First-principles data

[PBEsol+U+SOC] europium nickel silicide EuNiSi2 in Cmcm, (001) face, film thickness 4.0 Å (remark: not the ground state): work function = 3.70 eV